compound & symmetry & theory & remark & bulk modulus [GPa] \\
\hline
Al1 La2 Y1 & I$\bar{4}$m2 & PET-MAD-S 1.6 (machine-learned potential) & doubtful: the cell is unstable against strain in DFT & 45 \\
As1 Ca2 F1 & Pmmn & SevenNet-l3i5 (machine-learned potential) & - & 48 \\
Ta3Nb5Pt2 & Amm2 & DFT (PBEsol) & - & 208 \\
Ba1 P2 Sr1 Zn1 & Cmc2$_1$ & DFT (PBEsol) & - & 49 \\
Ba1 O3 Sn2 & C2/c & PET-OMat-S (machine-learned potential) & - & 40 \\
Cr2CP2 & R-3m & rVV10 & - & 174 \\
C1 Hf2 P1 & P6$_3$/mmc & MACE-MPA-0 (machine-learned potential) & - & 185 \\
Fe4 W1 & I4/mmm & DFT (PBEsol) & - & 238 \\
Ga2 Mn1 O1 S3 & P1 & DFT (PBEsol) & - & 52 \\
GeZr2S3Se3 & P3m1 & rVV10 & - & 37 \\
F6 Sb1 Tl1 & R$\bar{3}$ & DFT (PBEsol) & - & 2 \\
Ni1 Pd2 Sc6 Zn3 & Cmmm & DFT (r2SCAN) & - & 98 \\
Ba2NiHg & R3m & DFT (PBEsol) & - & 18 \\
Ca1 Mn4 P4 Sr1 & Cmmm & MACE-MPA-0 (machine-learned potential) & doubtful: it relaxed to a cell whose proportions differ from the given one's by over 8% & 82 \\
Ag3 La1 Si1 & I4mm & PET-OMat-S (machine-learned potential) & - & 75 \\
Al1 Mo4 W3 & Pmmm & EAM (force field) & - & 236 \\
Cu7 Te1 & Fm$\bar{3}$m & DFT (PBEsol) & - & 137 \\
Au1 La2 Ni2 & Immm & PET-OMat-S (machine-learned potential) & - & 70 \\
RbMg3ZnPAs2 & Pmm2 & DFT (PBEsol) & - & 31 \\
LiGaS2 & I-42d & B3LYP & - & 45 \\
CsCl-type InPd & - & DFT (PBEsol) & - & 136 \\
Ge1 Mg4 O8 Sn1 & F$\bar{4}$3m & rigid-ion Morse (force field) & - & 152 \\
Cs2 Hg1 Se4 Si1 & I$\bar{4}$2m & PET-OMat-S (machine-learned potential) & - & 17 \\
Ge5 Pb1 Sn2 & R3m & PET-MAD-S 1.6 (machine-learned potential) & - & 49 \\
Al1 Ge1 In1 Te3 & P3m1 & DFT (PBEsol) & - & 43 \\
Hf1 Mo1 Ta1 W1 & F$\bar{4}$3m & DFT (PBEsol) & - & 215 \\
Ca1 Cs1 F4 Rb1 & I4mm & PET-MAD-S 1.6 (machine-learned potential) & - & 38 \\
Pt2CuGa & Cmmm & PET-MAD-S 1.6 (machine-learned potential) & - & 187 \\
InAlS2 & Cc & DFT (PBEsol) & - & 35 \\
As1 Au1 K1 Na1 & Ama2 & DFT (PBEsol) & - & 26 \\
S1 Si2 Te3 & C2 & PET-OMAD-S (machine-learned potential) & doubtful: it relaxed to a cell whose proportions differ from the given one's by over 8% & 16 \\
silicon diselenide & I$\bar{4}$2d & DFT (PBEsol) & - & 23 \\